Computed values

SrCo2O4 (space group Ama2) by r2SCAN+U -> net magnetic moment 0.0 μB per atom
hexagonal BePt₃Zr₅ (space group P6₃/mcm) by r2SCAN -> net magnetic moment 0.0 μB per atom
Zr2As (space group I4/mmm) by r2SCAN -> calculated band gap 0.0 eV
monoclinic BaCsP₆Sb (space group P2₁/m), spin polarization neglected by r2SCAN+rVV10 -> density 3.38 g/cm³, cohesive energy 3.53 eV/atom